First-principles data

| Formula | Space group | Case | Method | Bulk modulus B [GPa] | measured |
|---|---|---|---|---|---|
| Ag2SrO2 | P-3m1 | on the lattice of Na2SrO2 | DFT-r2SCAN | 123 | - |
| Al4SiO8 | C2/m | - | MACE-MPA-0 (machine-learned potential) | 187 | Al4SiO8 (mullite, Pbam): bulk modulus = 167.5 GPa (single crystal, 298 K, derived from single-crystal elastic constants, resonant ultrasound spectroscopy) |
| C9H6FNO3Te | P-1 | - | rVV10 | 16 | - |
| VPtAl | P6_3/mmc | on the lattice of MnPtAl | DFT-r2SCAN | 163 | - |